First-principles data

| Crystal | Case | Method | Remark | Result |
|---|---|---|---|---|
| aqueous reaction of H3PO4 with Ti(OH)3-NH2 (a model cluster for the oxidised surface of titanium nitride) that breaks the Ti–N bond | 3 additional explicit water molecules, 1 M etchant, pathway in which the metal first binds the incoming group | PBE0-D3(BJ)/SMD//B3LYP-D4 | this method missed its lab check; includes the metal's uptake of water; the metal may hold too few waters | free energy of the pre-reaction complex with respect to the isolated reactants at 25 °C -29.6 kJ mol⁻¹; G_rel of the intermediate after coordination of a new non-water ligand to the metal and before bond cleavage (25 °C, reference: separated reactants) -57.8 kJ mol⁻¹; relative Gibbs energy of TS2 (Ti-N cleavage and H transfer, 25 °C, separated reactants = 0) -9.3 kJ mol⁻¹; product-complex free energy at 25 °C, referenced to the free reactants -64.8 kJ mol⁻¹ |
| aqueous In-O scission with HF2⁻ as the etching species (InCl2(H2O)-OIn(OH)2(H2O) cluster for In2O3) | 3 additional explicit water molecules, 1 M etchant, pathway in which the metal first binds the incoming group | ωB97M-V/SMD//B3LYP-D4 | this method missed its lab check; includes the metal's uptake of water; the metal may hold too few waters; forms with a further bridge, which can be much lower, were left out | free energy of the pre-reaction complex with respect to the isolated reactants at 25 °C -56.6 kJ mol⁻¹; Gibbs free energy change at 25 °C from the separated reactants to transition state 1 (In-F bond-forming step) -42.2 kJ mol⁻¹; Gibbs free energy of the first intermediate (bond intact, new non-water ligand on the metal) relative to the separated reactants at 25 °C -77.1 kJ mol⁻¹; ΔG of TS2 vs. separated reactants (In–F formation, 25 °C) -46.5 kJ mol⁻¹; second-intermediate free energy referenced to the free reactants (bond not yet broken, entering group other than water bonded to the metal, 25 °C) -87.1 kJ mol⁻¹; Gibbs free energy of TS3 (2 H transfers) relative to the separated reactants at 25 °C -43.9 kJ mol⁻¹ |
| aqueous-phase rupture of the Si-H bond of the Si model Si(SiH3)F2-H by HF2⁻ accompanied by NH4⁺ | extra explicit H2O: 3, etchant: 1 mol/L, preassociated, mechanism: associative | PBE0-D3(BJ)/SMD//B3LYP-D4 | this method missed its lab check | free energy of the pre-reaction complex with respect to the isolated reactants at 25 °C 28.4 kJ mol⁻¹; ΔG for forming the first intermediate, an adduct, from the separate reactants at 25 °C -3.4 kJ mol⁻¹; G(TS2) − G(separated reactants) for the Si–F bond-forming and H-transfer step at 25 °C 36.6 kJ mol⁻¹; second-intermediate free energy referenced to the free reactants (adduct, 25 °C) 34.0 kJ mol⁻¹; free energy of the third TS referenced to infinitely separated reactants (Si–H breaks and H transfer) at 25 °C 34.5 kJ mol⁻¹; product-complex free energy at 25 °C, referenced to the free reactants -102.6 kJ mol⁻¹ |
| the aqueous cleavage of the Si-O bond of SiH(SiH3)2-OH (a cluster model of silicon) by water (helped by H3PO4) | 3 further explicit waters, etchant at 1 mol/L, associative path | r2SCAN-D4/SMD//B3LYP-D4 | this method missed its lab check | free energy of the pre-reaction complex with respect to the isolated reactants at 25 °C 5.8 kJ mol⁻¹; ΔG‡(TS1) vs. separated reactants (Si–O formation + H transfer, 25 °C) 61.8 kJ mol⁻¹; Gibbs free energy of the intermediate (adduct) relative to the separated reactants at 25 °C 62.1 kJ mol⁻¹; product-complex free energy at 25 °C, referenced to the free reactants 15.8 kJ mol⁻¹ |
| aqueous Zn-S scission with HCl as the etching species (Zn(OH)(H2O)2-SH cluster for ZnS) | 3 additional explicit water molecules, 1 M preassociated etchant, incoming ligand binds to the metal first | ωB97M-V/SMD//B3LYP-D4 | this method missed its lab check; includes the metal's uptake of water; the metal may hold too few waters | free energy of the pre-reaction complex with respect to the isolated reactants at 25 °C -64.1 kJ mol⁻¹; Gibbs free energy change at 25 °C from the separated reactants to transition state 1 (Zn-Cl bond-forming step) -48.1 kJ mol⁻¹; G_rel of the intermediate after coordination of a new non-water ligand to the metal and before bond cleavage (25 °C, reference: separated reactants) -77.7 kJ mol⁻¹; G(TS2) − G(separated reactants) for the Zn–S bond-breaking step at 25 °C -16.2 kJ mol⁻¹; product-complex free energy at 25 °C, referenced to the free reactants -32.1 kJ mol⁻¹ |
| aqueous silicon–hydrogen bond oxidation in the Si(SiH3)3–H cluster model of Si with HO2⁻ as the oxidant | without extra explicit H₂O, c(etchant) = 1 mol/L, stepwise oxidation route | ωB97M-V/C-PCM//B3LYP-D4 | this method missed its lab check; with so few waters the separated reactants lie too high, so the etchant seems too reactive | free energy of the pre-reaction complex with respect to the isolated reactants at 25 °C 30.0 kJ mol⁻¹; Gibbs free energy of the intermediate (adduct) relative to the separated reactants at 25 °C -35.5 kJ mol⁻¹; product-complex free energy at 25 °C, referenced to the free reactants -436.4 kJ mol⁻¹ |
| the aqueous cleavage of the Si-Ge bond of SiH(GeH3)(SiH3)-GeH3 (a cluster model of SiGe) by OH⁻ | 3 further explicit waters, etchant at 1 mol/L, associative path | PBE0-D3(BJ)/SMD//B3LYP-D4 | this method missed its lab check | free energy of the pre-reaction complex with respect to the isolated reactants at 25 °C 28.5 kJ mol⁻¹; Gibbs free energy change at 25 °C from the separated reactants to transition state 1 (Si-O bond-forming step) 56.6 kJ mol⁻¹; ΔG for forming the first intermediate, an adduct, from the separate reactants at 25 °C 32.2 kJ mol⁻¹; ΔG of the second intermediate vs. separated reactants (bond broken, new group bound to the center, 25 °C) 33.2 kJ mol⁻¹; TS3 free energy referenced to the free reactants (H transfer, 25 °C) 37.0 kJ mol⁻¹; product-complex free energy at 25 °C, referenced to the free reactants -25.9 kJ mol⁻¹ |
| F⁻(aq) cleavage of Si-O in Si(CH2NH2)(OH)2-OSiH3, a model cluster for a low-k film or a monolayer of silane | associative attack at 1 molar etchant, with 3 more water molecules included explicitly | ωB97M-V/SMD//B3LYP-D4 | this method missed its lab check | free energy of the pre-reaction complex with respect to the isolated reactants at 25 °C 15.2 kJ mol⁻¹; Gibbs free energy change at 25 °C from the separated reactants to transition state 1 (Si-F bond-forming step) 33.2 kJ mol⁻¹; Gibbs free energy of the intermediate (adduct) relative to the separated reactants at 25 °C 28.0 kJ mol⁻¹; G(TS2) − G(separated reactants) for the Si–O bond-breaking step at 25 °C 57.9 kJ mol⁻¹; product-complex free energy at 25 °C, referenced to the free reactants 30.0 kJ mol⁻¹ |
| Si-O scission in Si(CH2NH2)(OH)2-OSiH3 by H3O⁺-mediated hydrolysis in water, modelling a low-k film or a silane-derived monolayer | associative attack at 1 molar etchant, with 3 more water molecules included explicitly | ωB97M-V/SMD//B3LYP-D4 | this method missed its lab check | free energy of the pre-reaction complex with respect to the isolated reactants at 25 °C -41.5 kJ mol⁻¹; Gibbs free energy of the intermediate (adduct) relative to the separated reactants at 25 °C 28.1 kJ mol⁻¹; product-complex free energy at 25 °C, referenced to the free reactants -27.1 kJ mol⁻¹ |
| the aqueous oxidation of the Si-Si bond of SiH2-Si on an edge of a ten-atom cage cut from silicon and capped with H, as on a (100) face (a cluster model of silicon) by H2O2 with F⁻ | 3 further explicit waters, etchant at 1 mol/L, its parts already together, multistep oxidation | ωB97M-V/SMD//B3LYP-D4 | this method missed its lab check | free energy of the pre-reaction complex with respect to the isolated reactants at 25 °C 22.4 kJ mol⁻¹; relative Gibbs free energy of TS1 (Si-O bond forming and 2 H transfers, 25 °C, separated reactants set to zero) 73.3 kJ mol⁻¹; Gibbs free energy of the intermediate (adduct) relative to the separated reactants at 25 °C 67.9 kJ mol⁻¹; relative Gibbs energy of TS2 at 25 °C (forming Si-O, breaking Si-Si and O-O, transferring H, separated reactants = 0) 97.9 kJ mol⁻¹; product-complex free energy at 25 °C, referenced to the free reactants -461.9 kJ mol⁻¹ |
| H3PO4-promoted hydrolytic Ge-H bond rupture in the Ge(GeH3)3-H germanium cluster in water | adduct-free direct pathway, 1 M etchant, 3 added explicit waters | ωB97M-V/SMD//B3LYP-D4 | this method missed its lab check | free energy of the pre-reaction complex with respect to the isolated reactants at 25 °C 26.4 kJ mol⁻¹; G(TS) − ΣG(isolated reactants) at 25 °C for Ge–O formation and Ge–H scission with transfer of 3 H 156.7 kJ mol⁻¹; product-complex free energy at 25 °C, referenced to the free reactants 31.7 kJ mol⁻¹ |
| hydrolysis of the In–P bond in the InP cluster model In(OH)2(H2O)-PH2 by H2O in aqueous solution | neat H₂O, hydrolytic route, 6 added explicit H₂O | LC-ωPBE-D3(BJ)/SMD//B3LYP-D4 | this method missed its lab check; includes the metal's uptake of water; the metal may hold too few waters | free energy of the pre-reaction complex with respect to the isolated reactants at 25 °C -17.8 kJ mol⁻¹; Gibbs energy at 25 °C of the hydrogen-transfer transition state TS1 with respect to the infinitely separated reactants 55.3 kJ mol⁻¹; Gibbs energy of the reaction intermediate referenced to the infinitely separated reactants (bond still intact, nothing newly coordinated to the metal except water, 25 °C) 1.7 kJ mol⁻¹; product-complex free energy at 25 °C, referenced to the free reactants 4.1 kJ mol⁻¹ |